First-principles data

formula & system & theory & remark & log₁₀ of the reaction probability per gas-surface collision at 300 °C, without blocking by the layer \\
\hline
conversion of Ru(acac)2(CO)₂* to co-adsorbed Ru(acac)(CO)₂* and acac* on Ru(0001) covered beforehand with 5.0 O per nm² & 1.59 nm² cell, acac: acetylacetonate & harmonic transition-state theory on r2SCAN+rVV10//rev-vdW-DF2 & the same calculation in rev-vdW-DF2 missed its lab check on clean surfaces' barriers; a lower path may have been missed; any barrier to entering the layer is left out; DFT didn't follow the whole path; may be too fast, as any rise to the separated fragments isn't counted & 0.0 \\
the reaction Mo((CH3)3CN)2(N(CH3)2)2* → Mo((CH3)3CN)2(N(CH3)2)* + N(CH3)2* on Mo(321) precovered with 1.8 (CH3)3CN per nm² & 1.67 nm² cell & harmonic transition-state theory on rev-vdW-DF2 & this method missed its lab check on clean surfaces' barriers; may be too fast, as any rise to the separated fragments isn't counted & 0.0 \\